First-principles data

CZr (Fm3̄m), cadmium diffusing by the vacancy mechanism, on the Zr sublattice, in a pair with one Zr vacancy / optB86b-vdW on r2SCAN geometries (remark: the same calculation in r2SCAN missed its lab check; an upper bound; a lower path may be missing) / diffusion activation energy at constant vacancy concentration: 1.85 eV
Ni₂Si (Pnma), molybdenum diffusing by the vacancy mechanism, Ni sublattice, paired with V_Ni, lattice parameters b < a < c / PBEsol on r2SCAN geometries (remark: the same calculation in r2SCAN missed its lab check) / diffusion activation energy at constant vacancy concentration: 1.66 eV
MoSi2 (I4/mmm), Re migration by the vacancy mechanism, on Mo's site, paired with a vacancy of Mo / RPBE on r2SCAN geometries (remark: the same calculation in r2SCAN missed its lab check; may not be converged with the cell's size; a structure wasn't relaxed in its final electronic state; an upper bound) / diffusion activation energy at constant vacancy concentration: 5.84 eV
AlRh (Pm3̄m), bismuth diffusing by the vacancy mechanism, on the Al sublattice, in a pair with one Al vacancy / optB86b-vdW on r2SCAN geometries (remark: the same calculation in r2SCAN missed its lab check; an upper bound) / diffusion activation energy at constant vacancy concentration: 1.27 eV
CTa (Fm3̄m), tin diffusing by the vacancy mechanism, on the Ta sublattice, in a pair with one Ta vacancy / RPBE on r2SCAN geometries (remark: the same calculation in r2SCAN missed its lab check) / diffusion activation energy at constant vacancy concentration: 4.90 eV
AlOs (Pm3̄m), rhenium diffusing by the vacancy mechanism, from substitutional Re on the Os sublattice plus an Os vacancy, the most stable pair having Re on an Al site / optB86b-vdW on r2SCAN geometries (remark: the same calculation in r2SCAN missed its lab check; an upper bound) / diffusion activation energy at constant vacancy concentration: 2.71 eV
Si₂Ti (Cmcm), chromium diffusing by the vacancy mechanism, substituting for Ti, with an Ti vacancy partner, cell setting a < c < b / PBEsol on r2SCAN geometries (remark: the same calculation in r2SCAN missed its lab check; an upper bound) / diffusion activation energy at constant vacancy concentration: 4.51 eV
TaN (P-6m2), Hf migration by the vacancy mechanism, on Ta's site, paired with a vacancy of Ta / optB86b-vdW on r2SCAN geometries (remark: the same calculation in r2SCAN missed its lab check) / diffusion activation energy at constant vacancy concentration: 3.51 eV
TiAlN2 (I41/amd), In migration by the vacancy mechanism, an ordered alloy, on N's site, paired with a vacancy of N / RPBE on r2SCAN geometries (remark: the same calculation in r2SCAN missed its lab check; an upper bound) / diffusion activation energy at constant vacancy concentration: 1.62 eV
B₂Zr (P6/mmm), germanium diffusing by the vacancy mechanism, on the Zr sublattice, in a pair with one Zr vacancy / optB86b-vdW on r2SCAN geometries (remark: the same calculation in r2SCAN missed its lab check; may not be converged with the cell's size) / diffusion activation energy at constant vacancy concentration: 3.83 eV
MoP (P-6m2), Ga migration by the vacancy mechanism, on Mo's site, paired with a vacancy of Mo / RPBE on r2SCAN geometries (remark: the same calculation in r2SCAN missed its lab check; a structure wasn't relaxed in its final electronic state) / diffusion activation energy at constant vacancy concentration: 3.10 eV
CMo₂ (Pbcn), silver diffusing by the vacancy mechanism, substituting for Mo, with an Mo vacancy partner, cell setting a < c < b / r2SCAN meta-GGA (remark: this method missed its lab check) / diffusion activation energy at constant vacancy concentration: 2.52 eV
Al₃Ru₂ (I4/mmm), zinc diffusing by the vacancy mechanism, on the Ru sublattice, in a pair with one Ru vacancy / RPBE on r2SCAN geometries (remark: the same calculation in r2SCAN missed its lab check; an upper bound) / diffusion activation energy at constant vacancy concentration: 2.70 eV
Al₃Ni₂ (P3̄m1), silver diffusing by the vacancy mechanism, on the Ni sublattice, in a pair with one Ni vacancy / optB86b-vdW on r2SCAN geometries (remark: the same calculation in r2SCAN missed its lab check; the whole cell distorts, so it may depend on the cell's size; an upper bound) / diffusion activation energy at constant vacancy concentration: 2.51 eV
AlIr (Pm3̄m), molybdenum diffusing by the vacancy mechanism, on the Al sublattice, in a pair with one Al vacancy / r2SCAN meta-GGA (remark: this method missed its lab check; the ideal crystal is unstable in this method) / diffusion activation energy at constant vacancy concentration: 3.54 eV
RhSi (Pnma), tin diffusing by the vacancy mechanism, Si sublattice, paired with V_Si, lattice parameters b < a < c / r2SCAN meta-GGA (remark: this method missed its lab check) / diffusion activation energy at constant vacancy concentration: 1.08 eV